Computed values

With r2SCAN, we obtain for RbLiWO4 (Cc) a ΔE_hull of 0.0 meV atom⁻¹, an energy of cohesion of 5.50 eV/atom, a theoretical density of 4.35 g/cm^3 and a heat of formation with spin-orbit effects included of -2.401 eV/atom.
Calculations on Co15 Ni2 Y2 (R-3m, no. 166) with r2SCAN yield a magnetic polarization J of 1.29 T and a spin polarization of the density of states at the Fermi level of -65 %.